## cyclo[CCHCHCHCHCH]_ads → cyclo[CCHCHCCHCH]_ads + H_ads at the tungsten (110) surface
r2SCAN+rVV10//rev-vdW-DF2 results
remark: the same calculation in rev-vdW-DF2 missed its lab check
energy barrier for the surface reaction from the adsorbed initial state: 0.86 eV

## dissociation of adsorbed Ta(CH$_3$)Cl into Ta(CH$_3$)* and Cl* on Si-terminated TaSi$_2$(10$\bar{1}$2)
rev-vdW-DF2 results
remark: this method missed its lab check
energy barrier for the surface reaction from the adsorbed initial state: 0.72 eV

## reaction Cu(iPr-amd)* → Cu(CH3CH(CH3)NC(CH3)NC(CH3)CH3)* + H* on Cu(111), iPr-amd: N,N'-diisopropylacetamidinate
rev-vdW-DF2 results
remark: this method missed its lab check
energy barrier for the surface reaction from the adsorbed initial state: 0.79 eV
apparent activation energy relative to the gas-phase reactant: -2.15 eV

## surface reaction CH$_3$C(CH$_3$)CH$_3$_ads → CH$_3$C(CH$_2$)CH$_3$_ads + H_ads on TiN(100), N/Ti termination
rev-vdW-DF2 results
remark: this method missed its lab check; a much lower path may exist
energy barrier for the surface reaction from the adsorbed initial state: 1.38 eV

## surface reaction CH$_3$NH_ads → CH$_3$N_ads + H_ads on NiSi(111), Ni/Si termination
r2SCAN+rVV10//rev-vdW-DF2 results
remark: the same calculation in rev-vdW-DF2 missed its lab check
energy barrier for the surface reaction from the adsorbed initial state: 0.79 eV

## SiCl$_2$OC(CH$_3$)(CHC(CH$_3$)(O))* → SiClOC(CH$_3$)(CHC(CH$_3$)(O))* + Cl* on the Si-terminated (011) surface of MnP-type RhSi (b < a < c)
RPBE//rev-vdW-DF2 results
energy barrier for the surface reaction from the adsorbed initial state: 0.02 eV

## the reaction IrF6* → IrF5* + F* on Al/Ir-terminated IrAl(110)
rev-vdW-DF2 results
remark: this method missed its lab check; the surface itself rearranges; it probably has a faster way to split
energy barrier for the surface reaction from the adsorbed initial state: 0.02 eV
apparent activation energy relative to the gas-phase reactant: -4.17 eV

## dissociation of adsorbed CH$_3$C(CH)O into adsorbed CH$_3$C(C)O and H on Rh(111)
RPBE//rev-vdW-DF2 results
energy barrier for the surface reaction from the adsorbed initial state: 0.73 eV

## dissociation step Mo(H$_2$O)(NH)(ad) → Mo(NH)(ad) + H$_2$O(ad) on β-Mo$_2$N(001) with mixed Mo/N termination
r2SCAN+rVV10//rev-vdW-DF2 results
remark: the same calculation in rev-vdW-DF2 missed its lab check
energy barrier for the surface reaction from the adsorbed initial state: 0.58 eV

## bond-breaking step CO$_2$* → CO* + O* on oxygen-precovered ruthenium (10$\bar{1}$5), 8.9 O nm⁻², 1.35 nm² cell
optB88-vdW//rev-vdW-DF2 results
remark: the same calculation in rev-vdW-DF2 missed its lab check on clean surfaces' barriers; the barrier may be too high, as the path starts above the reactants' lowest state; the layer rearranges into a higher form than its reference, and a lower one may exist; the search may have missed a lower arrangement of the layer
energy barrier for the surface reaction from the adsorbed initial state: 1.04 eV
apparent activation energy relative to the gas-phase reactant: 0.62 eV

## reaction Mo(N(CH3)2)4* → Mo(CH3NCH2)(N(CH3)2)3* + H* on Mo(110) precovered with 1.7 N(CH3)2 per nm², 1.75 nm² cell
rev-vdW-DF2 results
remark: this method missed its lab check on clean surfaces' barriers
energy barrier for the surface reaction from the adsorbed initial state: 0.40 eV
apparent activation energy relative to the gas-phase reactant: -3.23 eV
ΔE$_a$,app (covered − clean), with gas-phase reference states: 0.39 eV

## reaction SiBr2Cl* → SiBrCl* + Br* on Si-terminated ZrSi2(021) (axes c < a < b)
r2SCAN+rVV10//rev-vdW-DF2 results
remark: the same calculation in rev-vdW-DF2 missed its lab check
energy barrier for the surface reaction from the adsorbed initial state: 0.28 eV

## reaction cyclo[CH2CH2CH2CHCHCH]* → chd* + H* on Si-terminated TiSi(210) (axes b < c < a), chd: 1,3-cyclohexadiene
RPBE//rev-vdW-DF2 results
energy barrier for the surface reaction from the adsorbed initial state: 1.00 eV

## SiH$_2$Cl* dissociation to SiH$_2$* + Cl* on Ni-terminated δ-Ni$_2$Si(100) (cell axes ordered b < a < c)
rev-vdW-DF2 results
remark: this method missed its lab check
energy barrier for the surface reaction from the adsorbed initial state: 0.41 eV

## the reaction SiHF3* → SiHF2* + F* on Si/Ti-terminated C54-TiSi2(131) (axes a < b < c)
optB88-vdW//rev-vdW-DF2 results
remark: the same calculation in rev-vdW-DF2 missed its lab check; the barrier may be too low, as DFT didn't follow the whole path
energy barrier for the surface reaction from the adsorbed initial state: 0.06 eV
apparent activation energy relative to the gas-phase reactant: -1.26 eV

## dissociation of adsorbed CH$_2$CH into adsorbed CH$_2$C and H on Ir(111)
optB88-vdW//rev-vdW-DF2 results
remark: the same calculation in rev-vdW-DF2 missed its lab check
energy barrier for the surface reaction from the adsorbed initial state: 0.26 eV